First-principles data

Compound & Symmetry & System & expt. & Method & Ionization potential (IP) [eV] \\
\hline
barium tetrahydroaluminate & No. 166 & (10$\bar{1}$1)-oriented surface & - & DFT-r2SCAN & 6.95 \\
SrGe(BO3)2 & R-3 & (10-14) surface & - & DFT-r2SCAN & 6.59 \\
antifluorite lithium sulfide & - & (111)-oriented surface & - & DFT-r2SCAN & 4.80 \\
ilmenite cadmium titanate & No. 148 & (0001)-oriented surface & - & DFT-r2SCAN & 5.81 \\
Al1 P3 Si1 & No. 62 & (001)-oriented surface & - & DFT-r2SCAN & 5.33 \\
As2 Ca1 & No. 33 & (110)-oriented surface & - & DFT-r2SCAN & 4.68 \\
Cs1 Na1 O3 Pb1 & No. 15 & (110)-oriented surface & - & r2SCAN+rVV10 & 4.27 \\
Hf1 Li2 Se3 & No. 12 & (001)-oriented surface & - & r2SCAN+rVV10 & 4.22 \\
Sr2NI & R-3m & (10-14) surface & - & DFT-r2SCAN & 3.48 \\
Al1 As1 Ga1 P1 & No. 160 & (11$\bar{2}$0)-oriented surface & - & DFT-r2SCAN & 5.52 \\
trigonal magnesium antimonide & - & (0001)-oriented surface & Mg3Sb2 (P-3m1): ionisation energy 3.8 eV (photoemission threshold) & DFT-r2SCAN & 4.08 \\
BiInTe2 & R-3m & (0001) surface & - & r2SCAN+rVV10 & 4.28 \\
gadolinium aluminate perovskite & No. 62 & (121)-oriented surface & - & DFT-r2SCAN & 6.63 \\
In3 La1 S6 & No. 11 & (10$\bar{1}$)-oriented surface & - & DFT-r2SCAN & 6.23 \\
Mg3 S1 Te2 & No. 156 & (11$\bar{2}$0)-oriented surface & - & r2SCAN+rVV10 & 5.92 \\
Ga2 Mg1 N4 Sn1 & No. 121 & (102)-oriented surface & - & DFT-r2SCAN & 5.06 \\